First-principles data

| Compound | Symmetry | System | Functional | Remark | Result |
|---|---|---|---|---|---|
| Ni5Al3 | Cmmm | Al on Ni's site, the 4h Ni site, with the a axis shorter than b | r²SCAN + dilute-defect thermodynamics | not checked against measurements | effective E_f of the defect in stoichiometric material at low T 1.59 eV |
| gas-phase reaction TaBr5 + N2H4 → Ta(NH2NH)Br4 + HBr | - | - | ωB97X-D3(BJ) | - | d(Ta-Br) for the reacting bond of reactant 1 2.46 Å; MBO(Ta–Br) for the reacting bond in the first reactant 1.15; q(Ta) (Hirshfeld, reactant 1) 0.48 e; separation between the H and N atoms of the second reactant's reacting bond 1.02 Å; Mayer bond order in reactant 2 of the H–N bond involved in the reaction 0.99 |